crystal, system, theory, remark, initial-state Zn 1s binding-energy shift (relative to its element's mean in the defect-free film) [eV], initial-state Zn 1s binding-energy shift (relative to the same atom without the defect) [eV]
amorphous ternary oxide containing gallium and zinc in a mole ratio of 1 to 5, "Zn atom (bonded to 5 O; to 4 O without the defect; 3.57 Å from the defect) at an O vacancy (charge +2; the missing O was bonded to 1 Ga and 2 Zn; nearest metals Ga at 1.8 Å, Zn at 2.1 Å, Zn at 2.5 Å, Zn at 3.2 Å and Zn at 3.6 Å)", r2SCAN, "not checked against measurements; a learned potential made the glass; without the cell's charged background, about 0.2 eV higher per unit of positive charge; with the core hole its sign may differ", 0.06, 0.08